Compound  Symmetry  Case  Functional  Remark  Result
RuIr4Co3  P2  -  PET-OMat-S (machine-learned potential)  -  lowest zone-center optical phonon frequency (negative if imaginary) 83.17 cm^-1
lead hafnium tin oxide (Pb2HfSnO6)  P4/mmm  at 20 GPa  GGA-PBEsol  doubtful  electron band mass 0.25 m_0
ordered Ge0.5Si0.5O2  Cmmm  -1% biaxial strain parallel to (001)  GGA-PBEsol  -  a-axis length 6.023 angstrom; length of lattice vector b 6.079 angstrom; lattice constant c 2.812 angstrom; mass density 5.313 g/cm3; average nearest-neighbour interatomic distance 1.806 angstrom; minimum first-shell distance around O 1.784 angstrom
EuCrAl3  P63/mmc  -  PBE+U  -  cell volume per atom 19.6 Å³ per atom